DFT results

Crystal, Space group, System, Theory, Result
hexagonal ZrAu2Al, "P6_3/mmc, No. 194", under biaxial strain of -0.8% in the (0001) plane, LDA, V/N 18 Å³/atom
orthorhombic KTe, "Pbam, No. 55", constrained to the RbTe lattice, B3LYP, computed band gap Eg 1.9 eV
VAu2, Cmcm, "-4.5% uniaxial strain along [100], other dimensions held", PBEsol+DMFT, largest persistent d-electron local moment in the paramagnet 1.917 Bohr magnetons; largest instantaneous d-shell moment m_inst 2.578 Bohr magnetons
orthorhombic YFeC2, "Amm2, No. 38", -, GGA-PBEsol, computed band gap Eg 0.0 eV